Compound; Space group; Theory; Remark; Result
AcPm2Na3Se6; C2/m, #12; r²SCAN+rVV10; -; "hole effective mass perpendicular to the ab plane 0.61 mₑ; effective hole mass parallel to a 2.2 mₑ; hole effective mass along the b axis 2.3 mₑ"
CuLaSrTe3; Pnma, #62; r²SCAN+rVV10 shifted to the HSE06 gap; -; "refractive index for 589 nm light polarised parallel to the a-axis 3.32; n (E ∥ b, λ = 589 nm) 3.26; index of refraction for c-polarized light (589 nm) 3.27"
Ga2Au8Sc; C2/m, #12; DFT-r2SCAN; -; "closest Au–Ga contact distance 2.60 Å; shortest Au–Au distance 2.81 Å; closest Sc–Au contact distance 2.85 Å"
CsB3H8; Cmcm; r²SCAN shifted to the HSE06 gap; -; "refractive index n (λ → ∞) 1.61; high-frequency relative permittivity 2.58; real part of the complex refractive index at 589 nm 1.62; long-wavelength birefringence 0.065; birefringence at 589 nm 0.071; Abbe coefficient 49"
C10H2Ag4O8; P21/c; r²SCAN+rVV10; -; calculated direct band gap 2.36 eV
kyanite-type Al2GeO5; -; r²SCAN shifted to the HSE06 gap; -; "refractive index n (λ → ∞) 1.74; high-frequency relative permittivity 3.01; real part of the complex refractive index at 589 nm 1.75; long-wavelength birefringence 0.015; birefringence at 589 nm 0.015; Abbe coefficient 69"
C6H14CuN2O5; C2/c, #15; r²SCAN+rVV10; -; electron effective mass m* 23.00 mₑ
RhIr2B2; P21/m; DFT-r2SCAN; -; "ħω_p 4.59 eV; Fermi velocity vF (rms) 4.19 ×10⁵ m/s; resistivity–mean free path product (ρλ) 10.7 ×10⁻¹⁶ Ω m²; min. plasma freq. 4.20 eV; maximum Drude plasma frequency 5.11 eV; resistivity × MFP along the best axis 9.41 ×10⁻¹⁶ Ω m²"
Ac2PbBr2; R-3m, #166; r²SCAN shifted to the HSE06 gap with spin–orbit coupling; -; "refractive index n (λ → ∞) 3.26; high-frequency relative permittivity 10.6; real part of the complex refractive index at 589 nm 2.61; long-wavelength birefringence 0.714; birefringence at 589 nm 1.027; direct absorption onset at α = 1 μm⁻¹ 0.79 eV"
Ga2CrV5; I4/mmm, #139; DFT-r2SCAN; -; electronic density of states at the Fermi level N(EF) 0.57 per eV per atom
PuMn2CsBr8; R-3, #148; r²SCAN+U+rVV10 shifted to the HSE06 gap; -; "refractive index n (λ → ∞) 1.78; high-frequency relative permittivity 3.15; real part of the complex refractive index at 589 nm 1.81; long-wavelength birefringence 0.018; birefringence at 589 nm 0.021; Abbe coefficient 36"
Ga3Rh4Zr2; C2/m, #12; DFT-r2SCAN; elastically unstable; density 9.52 g/cc
CuCr3P4O16; Pm, #6; r²SCAN+U; -; "closest P–O contact distance 1.50 Å; closest Cr–O contact distance 1.87 Å; closest Cu–O contact distance 1.87 Å"
Au3Zr2; I4/mmm, #139; DFT-r2SCAN; -; "Re εr at 633 nm wavelength 2.8; optical dielectric constant (imaginary part, 633 nm) 18"
Ba2Pt6InGe; C2/m; DFT-r2SCAN; -; "stiffness coefficient c44 35.2 GPa; stiffness coefficient c55 28.9 GPa; stiffness coefficient c66 37.3 GPa; stiffness coefficient c15 -7.6 GPa; stiffness coefficient c25 -15.6 GPa; stiffness coefficient c35 -5.1 GPa"
PtMnSrO6; P312, #149; DFT-r2SCAN; -; electron effective mass m* 2.90 mₑ